## Cu₂SiO₃(SeO₃) (P1̄)
r2SCAN+rVV10 results
E_form: -1.4 eV atom⁻¹

## Cu₂RhTiO₆ (P1̄)
r2SCAN results
atomic volume: 10 Å3/atom

## W₉C (Amm2)
r2SCAN results
atomic volume: 15 Å3/atom

## CrSeI (P3m1)
r2SCAN+rVV10 results
B_0: 32 GPa

## TiVO₄(NO₃) (P2₁/m)
r2SCAN+rVV10 results
atomic volume: 13 Å3/atom

## ZrTiCrMn₃ (P6₃mc), (202̄3) surface
r2SCAN results
E_surf: 2.1 J m-2

## Fe₂MoO₆ (R3m)
r2SCAN results
atomic volume: 14 Å3/atom

## Sr3Zr2O7 (I4/mmm)
r2SCAN results
net magnetic moment μ: 0.0 μ_B/atom

## MgTe (I4̄3m), (100) surface
r2SCAN+rVV10 results
ionization potential (IP): 6.1 eV

## Cu₂V₆O₁₅ (C2/m), double counting: following, bands: pbesol, kelvin: 600
PBEsol+DMFT at 600 K, paramagnetic results
gap in the paramagnetic DMFT spectral function: 0.0 eV
DMFT mass renormalization: 1.84
linear specific-heat coefficient γ (DMFT, per f.u.): 34.2 mJ/(mol K²)
DMFT long-time local moment along one axis in the paramagnetic state, maximum over sites: 0.57 μ_B
largest DMFT instantaneous on-site magnetic moment (z component): 1.59 μ_B

## Gd₂RuO₅ (Pnma), bands: pbesol, kelvin: 600
PBEsol+DMFT on the frontier bands at 600 K, paramagnetic results
paramagnetic DMFT energy gap in a low-energy model of the frontier bands: 1.7 eV
persistent local magnetic moment along one axis in the paramagnetic state (frontier-band DMFT): 2.2 μ_B

## CoHfSnO₆ (P1̄)
r2SCAN+U+rVV10 results
atomic volume: 12 Å3/atom